DFT results

Compound & Space group & System & Method & Remark & Result \\
\hline
CrMoNi6 & Pmm2 & - & PET-OMat-S (machine-learned potential) & - & mean atomic volume 11.4 Å³ per atom \\
Cl1 O2 W1 & P4/mmm, #123 & biaxially strained by +1.6% in the (001) plane & DFT (LDA) & - & mean atomic volume 17.2 Å³ per atom \\
Pb1 Se3 Sn1 & R3m, #160 & - & rev-vdW-DF2 & - & electronic density of states near the Fermi level (within about 0.2 eV) 0.286 states/eV per atom \\
Al1 B7 N8 & Imm2, #44 & - & DFT (LDA) & doubtful: it includes the strain energy of another functional's geometry & heat of formation -1.24 eV atom⁻¹ \\
Br4 Cu1 In1 & P3m1, #156 & - & DFT (LDA) & - & electronic density of states near the Fermi level (within about 0.2 eV) 0.919 states/eV per atom; spin polarization near the Fermi level -6.41 %; maximum local spin moment 0.077 Bohr magnetons \\
Hf1 O4 Sn1 & P-4m2, #115 & - & DFT-PBE & - & mean atomic volume 11.7 Å³ per atom \\
AgY2Ge2 & P4/mbm & -1% biaxial strain in the (100) plane & PET-OMAD-S (machine-learned potential) & - & mean atomic volume 20.8 Å³ per atom \\
Al1 N2 Sc1 & P4/mmm, #123 & - & SCAN & - & mean atomic volume 10.0 Å³ per atom \\
Mo1 O6 W1 & C2/m, #12 & - & DFT-r2SCAN & - & shortest W–X distance (X any atom) 1.906 Å \\
Al1 In1 N4 Sc1 Y1 & Cm, #8 & - & GLLB-SC & - & harmonic mean of the directional hole effective masses 0.832 m₀ \\
N2 Nb1 Ta1 & Amm2, #38 & Amm2-ordered, unlike-pair fraction 58% & DFT-PBEsol & - & a 5.731 Å; cell length b 2.930 Å; c-axis length 15.22 Å; calculated density 11.77 g/cm^3; mean distance to the closest neighbouring atom 2.214 Å \\
B1 columbium carbide & - & - & DFT (LDA) & - & electronic density of states near the Fermi level (within about 0.2 eV) 0.357 states/eV per atom; mean magnitude of the group velocity on the Fermi surface 8.242 10⁵ m/s \\